Simulation summary

Within RPBE//rev-vdW-DF2, the reaction Ru(acac)3* → Ru(acac)2* + acac* on Ru/Si-terminated CsCl-type RuSi(110) (acac: acetylacetonate) (remark: this method puts whole depositions too far uphill) is found to have a ΔE_rxn (species adsorbed separately) of -1.03 eV.

Within transition-state theory on r2SCAN+rVV10, the reaction SiHCl3(g) → SiHCl2* + Cl* (dissociative adsorption) at the two atoms of the upper terrace's last dimer (bare Si and bare Si) on stepped silicon (001)-(2×1) surface, rebonded SB edge structure, all other surface sites capped by H (4.73 nm² cell) (remark: this method missed its lab check on barriers; a bare dimer is flat rather than buckled in some state) is found to have a log10 of the reaction rate per free site in s⁻¹ from the gas at 1 Torr and 400 °C of 1.2, a log10 of the reaction rate per free site in s⁻¹ from the gas at 1 Torr and 600 °C of 1.2, a log10 of the reaction rate per free site in s⁻¹ from the gas at 1 Torr and 800 °C of 1.3, a log10 of the reaction rate per free site in s⁻¹ from the gas at 1 Torr and 1000 °C of 1.4, a log₁₀ of the first-order rate constant for reaction from the adsorbed state, in s⁻¹, at 400 °C of 9.7 and a log₁₀ of the first-order rate constant for reaction from the adsorbed state, in s⁻¹, at 600 °C of 10.1.